First-principles data

one-shot HSE06 on r²SCAN+rVV10 orbitals and geometries run on unsupported (111) nanosheet comprising 3 cationic layers of orthorhombic Pca21-Hf0.5Zr0.5O2, polar axis along c, alternating Hf and Zr planes, 4 H2O adsorbed on each surface and 1 H⁺ transferred from the positive to the negative surface per 45 Å² cell (remark: not checked against measurements; some molecules are loosely bound and turn easily; sensitive to the arrangement of H; the k-mesh can miss a band edge) finished: depth of the bulk conduction band minimum below the vacuum level of the positive polar face = 1.20 eV, bulk-based EA of the negatively polarized surface = 0.35 eV
r²SCAN+rVV10 run on a free-standing (111) film of 5 cation layers cut from polar orthorhombic (Pca21) HfO2, polar axis c, 1×2 cell, with 1 × (OH⁻ added on the positive face and H⁺ added on the negative face) per 90 Å² cell (remark: not checked against measurements; sensitive to the arrangement of H; the k-mesh can miss a band edge) finished: depth of the bulk conduction band minimum below the vacuum level of the positive polar face = 1.64 eV, bulk-based EA of the negatively polarized surface = 2.55 eV
HSE06 on r²SCAN+rVV10 geometries run on free-standing ZrO2 slab (parent phase: monoclinic P21/c, orientation: (001), cation layers: 6), clean surface (remark: not checked against measurements; the k-mesh can miss a band edge) finished: E_vac − E_CBM(bulk) averaged over both faces = 3.10 eV